Calculated properties

When Mo4C3Si in Pmm2 is calculated with HISS+SOC, the density of states N(E) averaged over approximately EF ± 0.2 eV is 0.250 states/eV per atom.
We ran GGA-PBEsol on Pb4CGe3 in P-4m2 (+1.5% biaxial strain in the (001) plane) and found that its density of states N(E) averaged over approximately EF ± 0.2 eV is 0.261 states/eV per atom, its strain-induced change in total energy is 2.293 meV/atom and its ⟨σ∥⟩ (tension positive) is 0.860 GPa.
We ran HSE on TiTaNb2 in F-43m and found that its density of states N(E) averaged over approximately EF ± 0.2 eV is 1.429 states/eV per atom and its mean Fermi velocity ⟨vF⟩ is 4.882 10⁵ m/s.
When PtCoO2 in R-3m (+1.5% shear strain between [1-100] and [11-20]) is calculated with r²SCAN, the density of states N(E) averaged over approximately EF ± 0.2 eV is 0.118 states/eV per atom, the free-carrier plasma energy averaged over all directions is 4.824 eV, the direction-averaged ρλ is 22.30 10⁻¹⁶ Ω m², the strain-induced change in total energy is 0.768 meV/atom and the shear component of the stress tensor is 1.641 GPa.
When LaRu2Si2B in P4/mmm is calculated with PBEsol+SOC, the density of states N(E) averaged over approximately EF ± 0.2 eV is 0.441 states/eV per atom.
When BaP in P-6m2 (keeping the CaP lattice) is calculated with HSE, the density of states N(E) averaged over approximately EF ± 0.2 eV is 0.044 states/eV per atom.
When BaPdCdGa in R3m is calculated with vdW-DF3-opt2, the density of states N(E) averaged over approximately EF ± 0.2 eV is 0.647 states/eV per atom and the mean Fermi velocity ⟨vF⟩ is 4.565 10⁵ m/s.
When MoAg2 in R-3m is calculated with LDA, the density of states N(E) averaged over approximately EF ± 0.2 eV is 0.698 states/eV per atom and the mean Fermi velocity ⟨vF⟩ is 6.015 10⁵ m/s.
We ran LAK on CaAgLaGa in F-43m and found that its density of states N(E) averaged over approximately EF ± 0.2 eV is 0.571 states/eV per atom and its mean Fermi velocity ⟨vF⟩ is 4.876 10⁵ m/s.
When TaRuRhAl in I-4m2 is calculated with r²SCAN+SOC, the density of states N(E) averaged over approximately EF ± 0.2 eV is 0.305 states/eV per atom and the mean Fermi velocity ⟨vF⟩ is 5.762 10⁵ m/s.
When WVSiN in Pmm2 is calculated with HSE, the density of states N(E) averaged over approximately EF ± 0.2 eV is 0.334 states/eV per atom and the mean Fermi velocity ⟨vF⟩ is 4.141 10⁵ m/s.
When Sc2Mg in Cmcm is calculated with r²SCAN, the density of states N(E) averaged over approximately EF ± 0.2 eV is 1.317 states/eV per atom.